C10H14GeN6O4 (No. 15) / r2SCAN + SOC / spin splitting of the valence band 0.00 meV / valence-band spin-splitting constant 0.00 eV Å / CB spin splitting 0.00 meV / conduction-band spin-splitting coefficient α 0.00 eV Å
Zn2NCl (Pna21) / r2SCAN + SOC / spin splitting of the valence band 0.00 meV / CB spin splitting 0.00 meV
RbLaO2 (R-3m) / r2SCAN + SOC / spin splitting of the valence band 0.00 meV / valence-band spin-splitting constant 0.00 eV Å / CB spin splitting 0.00 meV / conduction-band spin-splitting coefficient α 0.00 eV Å
Na2Si2O5 (No. 14) / r2SCAN + SOC / spin splitting of the valence band 0.00 meV / valence-band spin-splitting constant 0.00 eV Å / CB spin splitting 0.00 meV / conduction-band spin-splitting coefficient α 0.00 eV Å
Cd2PbCs3F9 (No. 164) / r2SCAN + SOC / spin splitting of the valence band 0.00 meV / valence-band spin-splitting constant 0.00 eV Å / CB spin splitting 0.00 meV / conduction-band spin-splitting coefficient α 0.00 eV Å
SeF (No. 1) / r2SCAN + SOC / spin splitting of the valence band 11 meV / valence-band spin-splitting constant 0.21 eV Å / CB spin splitting 16 meV / conduction-band spin-splitting coefficient α 0.24 eV Å
kiddcreekite WSnCu6S8 / r2SCAN + SOC / spin splitting of the valence band 0.00 meV / CB spin splitting 0.00 meV
InCu4La (No. 216) / r2SCAN + SOC / spin splitting of the valence band 36 meV / CB spin splitting 0.00 meV
BeP2N4 (No. 148) / r2SCAN + SOC / spin splitting of the valence band 0.00 meV / valence-band spin-splitting constant 0.00 eV Å / CB spin splitting 0.00 meV / conduction-band spin-splitting coefficient α 0.00 eV Å
C16H28N2O5S (No. 1) / r2SCAN + SOC / spin splitting of the valence band 1 meV / CB spin splitting 0.00 meV
Cd2BiNaF8 (No. 139) / r2SCAN + SOC / spin splitting of the valence band 0.00 meV / valence-band spin-splitting constant 0.00 eV Å / CB spin splitting 0.00 meV / conduction-band spin-splitting coefficient α 0.00 eV Å
PaHTeSe (No. 160) / r2SCAN + SOC / spin splitting of the valence band 210 meV / CB spin splitting 94 meV